Calculated properties

Formula, Space group, Method, Result
AlInPt, Pnma, DFT (r2SCAN), cell volume per atom 17.7 Å3/atom
C₁₂H₇NO₃, P-1, r²SCAN+rVV10, Bader partial charge averaged over C sites 0.09 e; Bader partial charge averaged over H sites 0.10 e; Bader partial charge averaged over O sites -0.72 e; Bader partial charge averaged over N sites 0.35 e